[SCAN0] monoclinic Te4O4SeS3 (Cm, monoclinic) (remark: doubtful: it includes the strain energy of another functional's geometry): mixing energy relative to TeOSe and TeOS in the P21/m structure = -2.273 meV/atom